Calculations on lanthanum diselenide (LaSe2) (#129) (nonmagnetic calculation) with r2SCAN+rVV10 yield a density of 6.43 g/cm³, a cohesive energy of 5.22 eV/atom and a states at Fermi level of 0.151 per eV per atom.
Calculations on YAl3S6 (#61) with r2SCAN+rVV10 yield a density of 2.98 g/cm³, an energy above competing phases of 40 meV/atom and a cohesive energy of 4.92 eV/atom.